When Pt<sub>2</sub>PbSi (Pmc2<sub>1</sub>) is calculated with PET-MAD-S 1.6 (machine-learned potential), the softest optical mode frequency at q = 0 (negative if unstable) is 42.74 cm-1. When AgInTe<sub>2</sub> (R-3m) is calculated with SevenNet-l3i5 (machine-learned potential), the softest optical mode frequency at q = 0 (negative if unstable) is 16.28 cm-1. We ran DFT-r2SCAN on LaB<sub>2</sub> (I4/mmm) and found that its softest optical mode frequency at q = 0 (negative if unstable) is 124.2 cm-1. We ran PET-OMat-S (machine-learned potential) on ordered NbW<sub>0.5</sub>Mo<sub>0.5</sub>O<sub>4</sub> (Cmm2) (remark: doubtful: it relaxed to a cell whose proportions differ from the given one's by over 8%) and found that its softest optical mode frequency at q = 0 (negative if unstable) is 109.5 cm-1. We ran DFT-PBE on Ti<sub>2</sub>N (R-3m) and found that its softest optical mode frequency at q = 0 (negative if unstable) is 222.2 cm-1. We ran DFT-PBEsol on LiHNb<sub>2</sub>O<sub>6</sub> (R3) and found that its softest optical mode frequency at q = 0 (negative if unstable) is -1419 cm-1, its average ε<sub>∞</sub> is 6.283, its long-wavelength refractive index n<sub>∞</sub> averaged over polarisation directions is 2.506 and its Δn (n<sub>e</sub> − n<sub>o</sub>) is -0.100. We ran DFT (LDA) on YTaO<sub>4</sub> (P-4m2) and found that its softest optical mode frequency at q = 0 (negative if unstable) is -157.4 cm-1. We ran Stillinger-Weber (force field) on ordered Cd<sub>0.25</sub>Hg<sub>0.25</sub>Zn<sub>0.5</sub>S (P3m1) (under biaxial strain of +2% in the (10-10) plane, other dimensions fixed) and found that its softest optical mode frequency at q = 0 (negative if unstable) is 33.52 cm-1. When ordered Si<sub>0.125</sub>Ge<sub>0.875</sub> (P3m1) (-4.5% uniaxial deformation along [0001]) is calculated with PET-OMAD-S (machine-learned potential), the softest optical mode frequency at q = 0 (negative if unstable) is 50.28 cm-1. We ran PET-MAD-S 1.6 (machine-learned potential) on ordered In<sub>0.5</sub>Ga<sub>0.5</sub>N (P3m1) (-1.5% uniaxial deformation along [1-100]) and found that its softest optical mode frequency at q = 0 (negative if unstable) is 110.0 cm-1. We ran DFT-PBE on BiPO<sub>4</sub> (I4<sub>1</sub>/amd) and found that its softest optical mode frequency at q = 0 (negative if unstable) is 74.51 cm-1. When Bi2InGaO6 (P-6m2) is calculated with SevenNet-0+D3(BJ) (machine-learned potential), the softest optical mode frequency at q = 0 (negative if unstable) is 48.02 cm-1.